We ran r²SCAN+U and HSE06 on CoZrSbO₆ (space group P4₂nm) and found that its static ε_r is 31.7.
We ran r²SCAN+U and HSE06 on NiIn2SnO6 (space group R3) and found that its static ε_r is 11.1.